First-principles data

## CdZnS2 (P3m1)
LDA results
atomic volume: 21.4 Å3/atom